Calculated properties

formula  system  theory  remark  atoms-in-molecules (AIM) charge on Ni in the ground state [e]  q_Bader(Ni) with the core hole (hole charge included) [e]
clean (110) surface of NiAl  surface Ni atom (bonded to H, 6 Al and 4 Ni; 0.2 Å below the adsorbate-free surface's top heavy atom; one of 2 alike) beside reacted HI (split into I (on Al and Ni) and H (on Ni)), coverage = 1.08/nm2  r²SCAN on r²SCAN+rVV10 geometries  other products may be lower  -1.47  -0.69
bare NiSi(010), in the setting Pnma, whose b is the shortest axis  surface Ni atom (bonded to 4 Si, and to C of the adsorbate; level with the adsorbate-free surface's top heavy atom) beside reacted EtCOOH (split into C3H5O (on Ni and Si) and OH (on Si)), coverage 0.89 per nm²  r²SCAN on r²SCAN+rVV10 geometries  the thin slab distorts; the surface is metastable, as it has a lower form; other products may be lower  -0.41  -0.05